First-principles data

Ru at the Σ11 (332)[1$\bar{1}$0] symmetric tilt grain boundary in fcc Cu, substitutional at Cu site, 3.34 solute atoms/nm²
functional: r2SCAN
min. Ru-Ru interatomic distance, d$_{min}$: 2.53 Å
closest Ru-Cu approach: 2.58 Å
Bader charge q$_B$ of the Ru impurity: -0.13 e
expansion normal to the boundary relative to the clean boundary: 0.03 Å